Br4CsH in Cm
functional: DFT (r2SCAN)
average volume per atom: 33.7 Å3/atom

O22S7Sr in P1
functional: r2SCAN+rVV10
average volume per atom: 14.4 Å3/atom

Cl2Ge3In2Se2 in Cm
functional: r2SCAN+rVV10
average volume per atom: 27.0 Å3/atom

Al2As4BeSn in I-4
functional: DFT (r2SCAN)
average volume per atom: 22.6 Å3/atom

Cu3BeP2 in P-4m2
functional: DFT (r2SCAN)
average volume per atom: 13.0 Å3/atom

Sb3SiZr2 in P-4m2
functional: DFT (r2SCAN)
average volume per atom: 22.2 Å3/atom

V2ZnC in P63/mmc
functional: DFT (r2SCAN)
average volume per atom: 11.8 Å3/atom

C15 Fe2Hf
functional: DFT (r2SCAN)
average volume per atom: 14.5 Å3/atom

Eu2SnCl6 in P-3m1
functional: r2SCAN+rVV10
average volume per atom: 27.2 Å3/atom

Ca3GeS2Se2 in Cm
functional: DFT (r2SCAN)
average volume per atom: 24.7 Å3/atom

CaSiH in R-3m
functional: r2SCAN+rVV10
average volume per atom: 17.5 Å3/atom

Nb2Pd5Te5 in C2
functional: r2SCAN+rVV10
average volume per atom: 24.3 Å3/atom

F2HLi in I-4m2
functional: hybrid DFT (HSE06)
average volume per atom: 10.7 Å3/atom

Na3Ag3As2 in R-3m
functional: DFT (PBE)
average volume per atom: 23.9 Å3/atom

FeLiP in P4/nmm
functional: r2SCAN+rVV10
average volume per atom: 13.8 Å3/atom

Br2NbO4Ta in Amm2
functional: HSE06+D3
average volume per atom: 16.6 Å3/atom